## Be₃CdSe₄ in Pmn2₁, no. 31
r2SCAN+rVV10 results
net magnetic moment μ: 0.00 μB per atom

## eta-AlF₃
r²SCAN results
net magnetic moment μ: 0.00 μB per atom

## Ga₂MgTe₄ in Pc, no. 7
r2SCAN+rVV10 results
net magnetic moment μ: 0.00 μB per atom

## beta-Y₂Si₂O₇ in C2/m, no. 12
r2SCAN+rVV10 results
net magnetic moment μ: 0.00 μB per atom